When gaseous GaI (name: gallium monoiodide) is calculated with ωB97X-D3(BJ), the r(Ga-I) is 2.543 angstrom.